We ran transition-state theory on HSE06-D3(BJ)//r2SCAN+rVV10 on Mo(CO)6 adsorbed on a full inhibitor layer of butanoic acid (bound by nPrCOOH + OH* → C4H7O2* + H2O; 3.4 per nm²) on a-SiO2 (4.1 OH/nm²) (A = 1.45 nm², P = 10 Pa) (remark: not checked against measurements; one patch of a glass that a learned potential made; the slab has a lower form; with estimated vibrations) and found that its log10 θ_mol,eq (fractional, non-reactive) at 250 °C is -7.7.

We ran transition-state theory on optB88-vdW//r2SCAN+rVV10 on Mo(CO)6 adsorbed on a-HfO2 (6.7 OH/nm²) (A = 1.19 nm², P = 10 Pa) (remark: not checked against measurements; one patch of a glass that a learned potential made) and found that its log10 θ_mol,eq (fractional, non-reactive) at 250 °C is -5.8.

We ran transition-state theory on rev-vdW-DF2//r2SCAN+rVV10 on tetrakis(dimethylamido)hafnium adsorbed on a full inhibitor layer of butanethiol (bound by BuSH + OH* → C4H9S* + H2O; 3.0 per nm²), less one molecule per cell, on hydroxylated ZrO2(-111) in the monoclinic phase, with 4.5 bridging OH/nm² (A = 1.33 nm², P = 10 Pa) (remark: not checked against measurements; with estimated vibrations) and found that its log10 θ_mol,eq (fractional, non-reactive) at 250 °C is -11.5.

We ran transition-state theory on optB88-vdW//r2SCAN+rVV10 on RuO4 adsorbed on a full inhibitor layer of butanethiol (bound by BuSH → C4H9S* + ½ H2; 5.6 per nm²) on bare (100) face of TiN (A = 1.78 nm², P = 10 Pa) (remark: not checked against measurements; the reference layer relaxed to a lower form; with estimated vibrations) and found that its log10 θ_mol,eq (fractional, non-reactive) at 250 °C is -6.3.

When bis(ethylcyclopentadienyl)ruthenium adsorbed on a full inhibitor layer of acetylacetone (enol) (bound by Hacac + NH2* → C5H7O2* + NH3; 3.4 per nm²), less one molecule per cell, on amorphous Si3N4 film surface with NH2 and NH site densities of 4.3 and 4.3 nm⁻², respectively (A = 1.16 nm², P = 10 Pa) is calculated with transition-state theory on rev-vdW-DF2//r2SCAN+rVV10 (remark: not checked against measurements; one patch of a glass that a learned potential made; the slab has a lower form; with estimated vibrations), the log10 θ_mol,eq (fractional, non-reactive) at 250 °C is -7.9.

We ran transition-state theory on rev-vdW-DF2//r2SCAN+rVV10 on HfCl4 adsorbed on a full inhibitor layer of (dimethylamino)trimethylsilane (bound by SiMe3(NMe2) + H* → SiC3H9* + C2H7N; 2.5 per nm²), less one molecule per cell, on a-Si2N2O with NH2, OH and NH surface densities of 1.7, 3.4 and 3.4 nm⁻² (A = 1.18 nm², P = 10 Pa) (remark: not checked against measurements; one patch of a glass that a learned potential made; the slab has a lower form; with estimated vibrations) and found that its log10 θ_mol,eq (fractional, non-reactive) at 250 °C is -6.8.

When MoOF4 adsorbed on clean Ru(0001) (A = 1.01 nm², P = 10 Pa) is calculated with transition-state theory on rev-vdW-DF2//r2SCAN+rVV10 (remark: this method missed its lab check on desorption; the adsorbed molecule has a nearly broken bond), the log10 θ_mol,eq (fractional, non-reactive) at 250 °C is 0.0.

When Mo(CO)6 adsorbed on a full inhibitor layer of bis(dimethylamino)dimethylsilane (bound by SiMe2(NMe2)2 + H* → SiC4H12N* + C2H7N; 1.8 per nm²) on a-Al2O3 (7.2 OH/nm²) (A = 1.11 nm², P = 10 Pa) is calculated with transition-state theory on r2SCAN+rVV10 (remark: not checked against measurements; one patch of a glass that a learned potential made; the slab has a lower form; with estimated vibrations), the log10 θ_mol,eq (fractional, non-reactive) at 250 °C is -8.2.

When bis(ethylbenzene)molybdenum adsorbed on clean W(110) (A = 1.13 nm², P = 10 Pa) is calculated with transition-state theory on optB88-vdW//r2SCAN+rVV10 (remark: not checked against measurements; a lower, reacted state exists; a structure isn't fully relaxed; crowded by its periodic images; the adsorbed molecule has a nearly broken bond), the log10 θ_mol,eq (fractional, non-reactive) at 250 °C is 0.0.

When tetrakis(dimethylamido)hafnium adsorbed on a full inhibitor layer of benzotriazole (bound by benzotriazole → C6H4N3* + ½ H2; 4.7 per nm²) on bare Cu(111) (1.48 nm² cell, gas at 10 Pa) is calculated with transition-state theory on rev-vdW-DF2//r2SCAN+rVV10 (remark: not checked against measurements; with estimated vibrations), the log10 θ_mol,eq (fractional, non-reactive) at 250 °C is -10.4.

When SiH4 adsorbed on Si(100)-2×1:Cl, with a single Cl on every dimer atom (A = 1.18 nm², P = 10 Pa) is calculated with transition-state theory on r2SCAN+rVV10 (remark: not checked against measurements), the log10 θ_mol,eq (fractional, non-reactive) at 250 °C is -8.2.

We ran transition-state theory on HSE06-D3(BJ)//r2SCAN+rVV10 on HfCl4 adsorbed on a full inhibitor layer of trimethoxy(propyl)silane (bound by Si(nPr)(OMe)3 + H* → SiC5H13O2* + CH4O; 1.6 per nm²) on a-Ta2O5 (4.7 OH/nm²) (A = 1.27 nm², P = 10 Pa) (remark: not checked against measurements; one patch of a glass that a learned potential made; the slab has a lower form; with estimated vibrations) and found that its log10 θ_mol,eq (fractional, non-reactive) at 250 °C is 0.0.

We ran transition-state theory on HSE06-D3(BJ)//r2SCAN+rVV10 on PCl3 adsorbed on pristine Ge(100) with tilted dimers in a p(2×2) arrangement (A = 1.28 nm², P = 10 Pa) (remark: not checked against measurements) and found that its log10 θ_mol,eq (fractional, non-reactive) at 250 °C is -2.9.

We ran transition-state theory on r2SCAN+rVV10 on tricarbonyl(cycloheptatriene)molybdenum adsorbed on a full inhibitor layer of bis(dimethylamino)dimethylsilane (bound by SiMe2(NMe2)2 → SiC6H17N2* + ½ H2; 2.0 per nm²), less one molecule per cell, on clean Mo(110) (A = 1.54 nm², P = 10 Pa) (remark: not checked against measurements; the adsorbed molecule has taken so much charge that it has all but reacted; with estimated vibrations) and found that its log10 θ_mol,eq (fractional, non-reactive) at 250 °C is 0.0.

When MoCl5 adsorbed on a full inhibitor layer of butylphosphonic acid (bound by BuPO3H2 + OH* → PC4H10O3* + H2O; 3.4 per nm²), less one molecule per cell, on a-TiO2 (4.1 OH/nm²) (A = 1.46 nm², P = 10 Pa) is calculated with transition-state theory on rev-vdW-DF2//r2SCAN+rVV10 (remark: not checked against measurements; one patch of a glass that a learned potential made; the reference layer relaxed to a lower form; with estimated vibrations), the log10 θ_mol,eq (fractional, non-reactive) at 400 °C is -7.1.

When MoCl5 adsorbed on a full inhibitor layer of acetic acid (bound by AcOH + OH* → C2H3O2* + H2O; 5.7 per nm²) on wurtzite-structure (B4) CoO(0001) with 5.7 bridging OH per nm², standing in for the native oxide of cobalt (A = 1.40 nm², P = 10 Pa) is calculated with transition-state theory on rev-vdW-DF2//r2SCAN+rVV10 (remark: not checked against measurements; its electronic state is in doubt; the adsorbed precursor is ionized, so this holds only at about one per cell; this method nearly closes the oxide's gap; with estimated vibrations), the log10 θ_mol,eq (fractional, non-reactive) at 400 °C is -6.6.